[r²SCAN on HSE06 geometries] alpha-alumina, fluorine-for-oxygen substitution, charge 0, spin 1/2, about C2 symmetry, nucleus: Al with 5 O at 1.82 to 2.02 Å, with the most spin, mean of 2 alike (remark: this charge is never the stable one): aluminum-27 nuclear quadrupole coupling eQV_zz/h = -5.17 MHz, net spin within the atom's Voronoi cell = 0.211 electrons
[PBEsol on HSE06 geometries] wurtzite aluminum nitride, germanium-for-nitrogen substitution, charge +1, spin 1, about Cs symmetry, nucleus: Al with 3 N at 1.84 to 1.87 Å and 1 Ge at 2.32 Å, 2.32 Å from the atom with the most spin, mean of 2 alike: aluminum-27 nuclear quadrupole coupling eQV_zz/h = 9.30 MHz, net spin within the atom's Voronoi cell = 0.115 electrons